| compound | symmetry | system | theory | result |
|---|---|---|---|---|
| TiFeCoAl | F-43m, no. 216 | - | r2SCAN+rVV10 | mass per unit volume 6.63 g/cc; formation energy ΔEcp relative to the most competing phases -20 meV/atom; cohesive energy 5.12 eV per atom |
| chalcopyrite ZnSnAs2 | I-42d | (102) surface | r2SCAN+rVV10 | specific surface energy 0.83 J/m² |
| AuWSbO6 | C2/c, no. 15 | - | r2SCAN+U | calculated VBM–CBM gap 1.37 eV |
| ZnBe3O4 | I-42m | (102) surface | DFT (r2SCAN) | specific surface energy 1.23 J/m² |
| Pd5Se4 | P42/m, no. 84 | - | DFT (r2SCAN) | average volume per atom 19.2 A^3/atom |
| corundum-type indium(III) oxide | - | neutral O vacancy defect (Vac(O)) | DFT (r2SCAN) | net moment change per monovacancy (ΔM_vac) 0.00 μ_B |
| TlSr2Nb3O10 | P4/mmm, no. 123 | - | r2SCANh | average volume per atom 14.6 A^3/atom |
| CdIn4As4Te | C2/m | - | r2SCAN+rVV10 | formation energy ΔEcp relative to the most competing phases 95 meV/atom; DOS at the Fermi level 0.13 per eV per atom |
| Hf16Ni31HgAl16 | Cm, no. 8 | - | DFT (r2SCAN) | average volume per atom 13.9 A^3/atom |
| La2Ce4O11 | C2/m, no. 12 | - | hybrid DFT (HSE06) | calculated smallest direct gap 3.28 eV |
| Al3AsS3 | Cmc21 | - | DFT (r2SCAN) | magnetic moment 0.00 μB/atom |
| Sc2Zr2GeS8 | C2/m | - | DFT (r2SCAN) | mean sound velocity (Debye average) 3.26 km/s; longitudinal sound velocity along the fastest direction 6.01 km/s; minimum sound velocity over all directions 2.35 km/s; acoustic impedance Z (polycrystal) 16.7 MRayl; Cahill minimum thermal conductivity κ_min at 300 K 0.70 W/(m K) |
| Zr2AsN2 | P-3m1, no. 164 | - | DFT (r2SCAN) | mass per unit volume 6.08 g/cc; formation energy ΔEcp relative to the most competing phases 58 meV/atom; cohesive energy 6.27 eV per atom; DOS at the Fermi level 0.27 per eV per atom |
| La3Co4Si4I | I-4m2, no. 119 | - | DFT (r2SCAN) | largest site-resolved magnetic moment 0.86 μ_B; saturation magnetization 0.00 T; spin polarization ratio at the Fermi energy (absolute value) 0.00 %; ferromagnetic stabilization energy relative to the lowest competing magnetic order -17 meV per magnetic atom |
| MgZr7C4Bi2H4(0001) surface | R-3m, no. 166 | - | DFT (r2SCAN) | specific surface energy 0.11 J/m² |
| Co18Ni14IrCu11 | R-3m | - | DFT (r2SCAN) | average volume per atom 10.9 A^3/atom |
| Ag4Mg3TeO8 | R-3m, no. 166 | - | r2SCANh | calculated electronic band gap Eg with SOC included 1.63 eV; mass per unit volume 6.19 g/cc; formation energy ΔEcp relative to the most competing phases 19 meV/atom |
| Heusler Pd2ZrAl | Fm-3m | (331) surface | DFT (r2SCAN) | workfunction 4.18 eV |
| Fe2Al5 | P63/mmc, no. 194 | - | DFT (r2SCAN) | modulus of rigidity (G) 89 GPa; Young's modulus E 214 GPa |
| Ti3CrC4 | I4/mmm, no. 139 | - | DFT (r2SCAN) | calculated VBM–CBM gap 0.00 eV |
| BaCaH4 | P21/m, no. 11 | - | DFT (r2SCAN) | E_form -0.61 eV per atom |
| Co2WN3 | Cmc21, no. 36 | - | DFT (r2SCAN) | magnetic moment 0.34 μB/atom |
| LiRuRhSn | F-43m, no. 216 | - | r2SCAN+rVV10 | bulk modulus B 168 GPa |
| LiCuAl2S4 | P21, no. 4 | - | DFT (r2SCAN) | mass per unit volume 2.76 g/cc; formation energy ΔEcp relative to the most competing phases 8 meV/atom; cohesive energy 4.27 eV per atom |
| KTi6Ru6Al2Bi2 | Amm2, no. 38 | - | DFT (r2SCAN) | average volume per atom 19.3 A^3/atom |
| Li2Ga2TiGeO8(012) surface | P2221, no. 17 | - | DFT (r2SCAN) | specific surface energy 1.41 J/m² |
| KGaAs4 | Pnma, no. 62 | - | hybrid DFT (HSE06) | calculated VBM–CBM gap 0.87 eV |
| wurtzite LiBr | P63mc | (11-20) surface | r2SCAN+rVV10 | specific surface energy 0.28 J/m² |
| Sc6Cu2O(11-2) surface | P21/c, no. 14 | - | r2SCAN+rVV10 | specific surface energy 1.77 J/m² |
| MgCdTe2 | R32 | - | r2SCAN+rVV10 | mass per unit volume 3.84 g/cc; formation energy ΔEcp relative to the most competing phases 151 meV/atom; cohesive energy 2.66 eV per atom |
| CuHgBe2AlTe5 | C222 | - | DFT (r2SCAN) | mass per unit volume 5.87 g/cc; formation energy ΔEcp relative to the most competing phases 35 meV/atom; cohesive energy 3.05 eV per atom |
| Mg2ZnO3 | Cmc21, no. 36 | - | r2SCAN+U, scaled to measurement | Mn²⁺ luminescence energy from r2SCAN+U 2.41 eV |